Simulation summary

## amorphous InGaZnO4 (cooled at 3 K/ps), O atom (bonded to 1 In, 2 Ga and 1 Zn at 1.89 to 2.23 Å), defect-free, quenched sample 3
HSE06 on r²SCAN geometries results
remark: such values missed their lab check; a learned potential made the glass
¹⁷O C_Q: -3.00 MHz

## Co–Pt pair (neutral atoms, isolated), lowest electronic state found, relative to the separate atoms
scalar-relativistic ωB97M-V results
remark: not checked against measurements; lacks spin-orbit coupling, which matters here
interaction potential at an internuclear distance of 1 Å: 148.7 eV
interaction potential at an internuclear distance of 1.1 Å: 90.78 eV
interaction potential at an internuclear distance of 1.2 Å: 55.76 eV
interaction potential at an internuclear distance of 1.3 Å: 34.09 eV
interaction potential at an internuclear distance of 1.4 Å: 20.56 eV
interaction potential at an internuclear distance of 1.5 Å: 12.00 eV

## hexafluorobutadiene adsorbed on Ru(0001), with a full layer of H in fcc hollows, coverage 0.99 per nm², intact
rev-vdW-DF2 results
remark: not checked against measurements; at best metastable, as a reacted form is lower in r2SCAN+rVV10
Ead (negative values indicate attraction to the surface): -0.43 eV

## Si0.5Ge0.5(100)-(2×1):H (1 H per dimer atom), reaction Ge-H* + SiHCl3 → Ge-SiHCl2* + HCl, 1.22 nm² cell, gas at 10 Pa
transition-state theory on optB88-vdW//r²SCAN+rVV10 results
remark: r2SCAN+rVV10 missed its lab check on sticking probabilities; an upper limit; one random arrangement of the alloy; other bonds change too; with estimated vibrations
log10 of the net rate per site in s⁻¹ at 150 °C, ignoring competing reactions: -14.0
log10 of the net rate per site in s⁻¹ at 250 °C, ignoring competing reactions: -11.3
log10 of the net rate per site in s⁻¹ at 350 °C, ignoring competing reactions: -9.4
log10 of the net rate per site in s⁻¹ at 450 °C, ignoring competing reactions: -8.0

## C at an interstitial site near the interface between (1-100)-oriented 4H-SiC and its SiO2 overlayer, 1.1 Å into the amorphous SiO2 from interface 1, bonded to 1 C + 1 O at charge +2, bonded to 1 O + 2 Si at charge -2
TASK results
remark: one site in one model; shallow levels aren't counted; includes a wider rearrangement of the stack; the defect moves or rebonds away from this site
stable charge state at the VBM of 4H-SiC: 2 e
q at EF = E_CBM (4H-SiC): -1 e

## the aqueous cleavage of the Si-O bond of C6H18O3Si3 (SMILES C[Si]1(C)O[Si](C)(C)[O:2][Si:1](C)(C)O1, between its mapped atoms) by OH⁻, 3 further explicit waters, etchant at 1 mol/L, associative path
ωB97M-V/C-PCM//B3LYP-D4 results
remark: this method missed its lab check
Gibbs energy of activation at 25 °C taken as the largest increase from the reactants or any preceding minimum: 71.4 kJ/mol
base-10 logarithm of the per-bond Eyring rate in s⁻¹ at 25 °C and an etchant concentration of 1 mol L⁻¹: 0.3

## amorphous Al2O3 film surface with an areal OH density of 7.2/nm², reaction O-H* + Mo(NtBu)2(NMe2)2 → O-Mo(NtBu)2(NMe2)* + HNMe2 (Mo(NtBu)2(NMe2)2 = bis(tert-butylimido)bis(dimethylamido)molybdenum) at a full inhibitor layer of bis(dimethylamino)dimethylsilane (bound by SiMe2(NMe2)2 + H* → SiC4H12N* + C2H7N; 1.8 per nm²), 1.11 nm² cell
r²SCAN+rVV10 results
remark: not checked against measurements; an unconfirmed saddle; crowded by its periodic images; one patch of a glass that a learned potential made; the slab has a lower form
energy barrier with respect to the adsorbed state: 1.22 eV

## vanadium on W's site in free-standing monolayer WS2 (2H) under 4% biaxial tension
HSE06 results
upper limit of the stable charge-state range: 0.00 e
lower limit of the stable charge-state range: -1 e

## Heusler YPd2Sn, r2SCAN structure
LAK + Boltzmann transport with a constant mean free path results
remark: the same calculation in r2SCAN missed its lab check; the lattice has imaginary phonons at 295 K in one or more functionals
apparent carrier concentration from the magnitude of the mean Hall coefficient at 295 K: 1.65 ×10²² cm⁻³
carrier Hall mobility normalised to a mean free path of 1 nm at 295 K: 2.63 cm²/Vs

## Ar–I pair (neutral atoms, isolated), lowest electronic state found, the interaction energy over the bare nuclei's repulsion
scalar-relativistic r²SCAN results
remark: not checked against measurements
screening function at an interatomic distance of 1.2 Å: 0.00759
screening function at an interatomic distance of 1.3 Å: 0.00567
screening function at an interatomic distance of 1.4 Å: 0.00422
screening function at an interatomic distance of 1.5 Å: 0.00317
screening function at an interatomic distance of 1.6 Å: 0.00241
screening function at an interatomic distance of 1.8 Å: 0.00141

## hydroxylated monoclinic ZrO2(-111) with 4.5 bridging OH nm⁻², bis(ethylcyclopentadienyl)ruthenium adsorbed on a full inhibitor layer of butanethiol (bound by BuSH + OH* → C4H9S* + H2O; 3.0 per nm²), less one molecule per cell,, 1.33 nm² cell
HSE06-D3(BJ)//r²SCAN+rVV10 results
remark: not checked against measurements; includes a rearrangement of the surface
molecular adsorption energy (negative if bound): -1.31 eV

## aqueous cleavage of the Si-N bond of Si(NH2)2-NH in the ring Si(NH2)2NH(SiH2NH) (a cluster model of silicon nitride) by F⁻, 3 further explicit waters, etchant at 1 mol/L, associative path
B3LYP-D4/C-PCM results
remark: this method missed its lab check; ωB97M-V's Si-N barriers are far below those from measured etch rates
Gibbs free energy increase at 25 °C between the two points that define the ωB97M-V barrier: 63.2 kJ/mol

## tetragonal (P42/nmc) ZrO2 doped with La on 6.25% of the cation sites, with compensating vacancies on 1.56% and uncompensated vacancies on 1.56% of the O sites, stress-free, one quasi-random Zr30La2O62 cell
LDA results
remark: not checked against measurements
smallest of the three pseudocubic lattice parameters: 5.060 Å
middle pseudocubic lattice parameter: 5.071 Å
pseudocubic long-axis length: 5.134 Å

## gaseous PH(OMe), name: hydrido(methoxo)phosphorus
ωB97M-V without VV10//ωB97X-D3(BJ) results
permanent dipole moment (PDM): 1.19 D

## cubic Mo3Al in Pm-3n, Co atom occupying an Al lattice site
r²SCAN + defect scattering theory results
remark: not checked against measurements; the functionals differ widely
dilute-limit defect resistivity per at.%: 23.7 μΩ cm per at.%

## an isolated pair of neutral Sb and W atoms, lowest electronic state found, head-on collision, by centre-of-mass energy
scalar-relativistic CCSD(T) results
remark: not checked against measurements; lacks spin-orbit coupling, which matters here
turning-point distance for a collision energy of 1 eV: 1.993 Å
turning-point distance for a collision energy of 3 eV: 1.916 Å
turning-point distance for a collision energy of 10 eV: 1.757 Å
turning-point distance for a collision energy of 30 eV: 1.540 Å
turning-point distance for a collision energy of 100 eV: 1.253 Å

## gas-phase reaction Zn(acac)2(thf) → Zn(acac)2 + THF, acac: acetylacetonato, thf: tetrahydrofuran
ωB97M(2)//PBE0-D3(BJ) results
remark: not checked against measurements
bond dissociation enthalpy at 298 K: 27.3 kJ/mol

## gaseous PtMe3(OH), name: hydroxotrimethylplatinum
ωB97X-D3(BJ) results
max. bond angle C-Pt-O: 141 degrees

## cubic Ge in Fd-3m, interstitial Ni at the (111) extrinsic stacking fault, charge 0, relative to its lowest site in the bulk
PBEsol on rescaled r²SCAN geometries (VASP) results
remark: not checked against measurements
segregation energy at a site with 6 germanium neighbours, 1.6 Å from the fault centre: -0.095 eV
segregation energy at a site with 6 germanium neighbours, 3.3 Å from the fault centre: -0.159 eV

## a-Si3N4 surface bearing 4.3 NH2 groups and 4.3 NH groups per nm², Hf(NO3)4 adsorbed on a full inhibitor layer of acetic acid (bound by AcOH + NH2* → C2H3O2* + NH3; 4.3 per nm²), 1.16 nm² cell
ωB97M-V//r²SCAN+rVV10 results
remark: not checked against measurements; one patch of a glass that a learned potential made; the slab has a lower form
molecular adsorption energy (negative if bound): -1.38 eV

## fluorinated β-Ga2O3(010) with 11.6 F/nm², ligand transfer F* + GaCl3 → Cl* + GaFCl2, which hands Cl to a top Ga atom (originally bonded to 3 F and 2 O), 1.37 nm² cell
RPBE//r²SCAN+rVV10 results
remark: not checked against measurements; the surface is metastable, as it has a lower form
E_ads before reaction (negative = bound): -0.47 eV
E(adsorbed products) − E(separated reactants): -0.12 eV

## SH_Se in free-standing monolayer 1T-PtSe2
HSE06 results
remark: a hybrid suits the metal reservoir poorly; a lower bound, as the guest's own compounds aren't counted; not checked against measurements
formation energy when neutral (Pt-rich, with S from α-S and H from H2 gas): -0.04 eV
formation energy when neutral (Se-rich, with S from α-S and H from H2 gas): 0.73 eV

## hexagonal AlN in P63mc, knocked-on aluminum atom, wurtzite structure, bonded to 4 N, 192-atom cell at 0 K, kicked about 3° off the line of one of its bonds, away from that neighbour, 67° from pointing at a bonded neighbour, 72° from the c axis, on a line that passes 1.3 Å from the Al atom 4.2 Å ahead, one trajectory after a recoil of 29.7 eV
r²SCAN molecular dynamics results
E_kin of the PKA at 37.07 fs: 0.69 eV
E_kin of the PKA at 54.05 fs: 0.03 eV
E_kin of the PKA at 81.15 fs: 0.73 eV
E_kin of the PKA at 120.1 fs: 0.06 eV
E_kin of the PKA at 180.5 fs: 0.15 eV
E_kin of the PKA at 271.73 fs: 0.08 eV

## HfO2, knocked-on oxygen atom, monoclinic baddeleyite structure, axes a < b < c, β = 99°, bonded to 3 Hf, 192-atom cell at 0 K, kicked along [0.79 -1 0.68], 33° from pointing at a bonded neighbour, on a line that passes 1.0 Å from the O atom 2.6 Å ahead, one trajectory after a recoil of 29.7 eV
r2SCAN results
remark: not checked against measurements
stored defect energy after relaxation: 5.11 eV